Simulation summary

* HfNiGa in P-62m, hexagonal: DFT-r2SCAN bulk modulus B 163 GPa
* Ni5CoS8 in R-3m: DFT-r2SCAN bulk modulus B 129 GPa
* Ba2NiH5 in P4/nmm, tetragonal: DFT-r2SCAN bulk modulus B 39 GPa
* Y2VO5 in C2/c, monoclinic: r2SCAN+U bulk modulus B 96 GPa
* Zr6Pd7Al16 in Fm-3m, cubic: DFT-r2SCAN bulk modulus B 141 GPa
* delafossite cuprous chromite: r2SCAN+U+rVV10 bulk modulus B 174 GPa [experiment: bulk modulus = 156 GPa (delafossite, powder, 298 K, 3rd-order Birch-Murnaghan fit, high-pressure XRD)]
* K2CaI4 in Pbam, orthorhombic: DFT-r2SCAN bulk modulus B 13 GPa
* ScTiP in P4/nmm, tetragonal, no spin: DFT-r2SCAN bulk modulus B 127 GPa
* LiMnVO4 in Cmcm: r2SCAN+U bulk modulus B 100 GPa
* tetragonal sodium thiophosphate in P-42_1c, tetragonal: r2SCAN+rVV10 bulk modulus B 29 GPa
* ordered chalcopyrite zinc tin phosphide: r2SCAN+rVV10 bulk modulus B 76 GPa [experiment: bulk modulus = 69.4 GPa (chalcopyrite, 298 K)]
* Fe10AlB3 in Fm-3m, cubic: DFT-r2SCAN bulk modulus B 187 GPa